{"formula": "MgCu5Zn2", "sg": "Immm", "xc": "r²SCAN", "bulk resistivity times mean free path along the axis where the product is largest [×10⁻¹⁶ Ω m²]": 9.11}
{"formula": "monoclinic Rb₂CePu₂S₆", "sg": "C2/m", "xc": "r2SCAN+rVV10", "V_zz(Rb) [×10²¹ V/m²]": -5.02, "electric field gradient asymmetry η at the rubidium nucleus": 0.00, "abs(C_Q) for Rb [MHz]": 16.2, "highest NQR transition frequency for Rb [MHz]": 8.11}
{"formula": "KNaF2", "sg": "R-3m", "xc": "r2SCAN+SOC", "Δ_SO [eV]": 0.062, "hole-band spin splitting [meV]": 0.00, "k-linear spin-splitting coefficient of the valence band [eV Å]": 0.00, "CB spin splitting [meV]": 0.00, "conduction-band spin-splitting constant α [eV Å]": 0.00}
{"formula": "monoclinic Ag₃MnBr₆Cl₂", "sg": "C2/m", "xc": "r2SCAN+U+rVV10", "3p-projected electron count per Cl site in the occupied bands": 5.5, "occupied Cl 3p band center relative to the Fermi level [eV]": -2.24}
{"formula": "orthorhombic Mg₆CuAu₅", "sg": "Cmmm", "xc": "r²SCAN", "average QTAIM charge of Mg [e]": 1.61, "average QTAIM charge of Cu [e]": -0.93, "average QTAIM charge of Au [e]": -1.75}
{"formula": "SrGaO(BO3)", "sg": "Pbam", "xc": "r²SCAN", "remark": "elastically unstable", "crystallographic density D_x [g/cc]": 3.74}
{"formula": "rhombohedral Mn₃Fe(PO₄)₆", "sg": "R3", "xc": "r2SCAN+U", "shortest P–O distance [Å]": 1.52, "shortest Mn–O distance [Å]": 1.86, "shortest Fe–O distance [Å]": 1.92}
{"formula": "tetragonal BaRuIrB₂", "sg": "I4̄m2", "xc": "r²SCAN", "average QTAIM charge of Ba [e]": 1.31, "average QTAIM charge of Ru [e]": -0.24, "average QTAIM charge of Ir [e]": -0.73, "average QTAIM charge of B [e]": -0.17}
{"formula": "hexagonal LaPtSi", "sg": "P6̄m2", "xc": "r²SCAN", "unscreened Drude ħω_p [eV]": 4.39, "minimum principal-axis bare plasma energy ħω_p,min [eV]": 2.23, "position of the lowest plasmon resonance [eV]": 13.72, "plasmonic figure of merit −ε′/ε″ at 633 nm": 0.42, "fraction of incident sunlight absorbed by an opaque specimen [%]": 43, "luminous transmittance T_lum for a 10 nm thin film [%]": 46}
{"formula": "orthorhombic Sc₃Cu", "sg": "Cmcm", "xc": "r²SCAN", "volume per atom [Å³/atom]": 21.3}
{"formula": "cubic YIn₇", "sg": "Fm3̄m", "xc": "r²SCAN", "imaginary dielectric function ε_2 (interband only) at 3 eV": 9.0, "imaginary dielectric function ε_2 (interband only) at 5 eV": 3.0}
{"formula": "NpO2I", "sg": "P21/m", "xc": "r2SCAN+rVV10 shifted to the HSE06 gap", "principal refractive index at 589 nm (4° from a)": 2.57, "index of refraction at 589 nm for light polarized 17° from the c-axis": 3.35, "index of refraction at 589 nm for light polarized almost perpendicular to the ac-plane": 3.72}
{"formula": "tetragonal LaRh₂SnGe", "sg": "P4/nmm", "xc": "r²SCAN", "shortest Rh–Ge distance [Å]": 2.44, "shortest Rh–Sn distance [Å]": 2.69, "shortest La–Rh distance [Å]": 3.29}
{"formula": "trigonal LaCuSe₂", "sg": "P3m1", "xc": "r2SCAN+rVV10", "shortest Cu–Se distance [Å]": 2.42, "shortest La–Se distance [Å]": 2.93}
{"formula": "Ba2Au4Zn3Al", "sg": "P-4m2", "xc": "r²SCAN", "average Bader volume of Ba [Å³]": 25.6, "average Bader volume of Au [Å³]": 28.9, "average Bader volume of Zn [Å³]": 16.0, "average Bader volume of Al [Å³]": 11.9}
{"formula": "hexagonal PtVS₂", "sg": "P6₃/mmc", "xc": "r²SCAN", "bulk resistivity times mean free path along the axis where the product is largest [×10⁻¹⁶ Ω m²]": 79.5}